| formula | symmetry | method | result |
|---|---|---|---|
| monoclinic Mo2TiSr3O9 | C2 | r2SCAN+U shifted to the HSE06 gap | real part of the refractive index at 589 nm with the electric field 37° off the a axis 0.73; index of refraction along b at a wavelength of 589 nm 1.98; 589 nm refractive index for polarization 36° off the c-axis 2.11 |
| Ca6Pt5Au | Immm | r²SCAN | plasma frequency 4.29 eV; vF,rms 9.68 ×10⁵ m/s; product of resistivity and mean free path 26.9 ×10⁻¹⁶ Ω m²; min. plasma freq. 4.23 eV; plasma frequency along the direction where it is highest 4.32 eV; resistivity scaling figure of merit ρλ for the best axis 25.9 ×10⁻¹⁶ Ω m² |
| ZrMn5P3 | P21/m | r²SCAN | N(EF) 0.45 per eV per atom |
| cubic PtPdCa2 | Fm-3m | r²SCAN | volume-specific absorption cross-section σ_abs/V of a small sphere in H₂O (400–700 nm) 32 μm²/μm³; volume-specific absorption cross-section σ_abs/V of a small sphere in H₂O (700–1350 nm) 3.1 μm²/μm³ |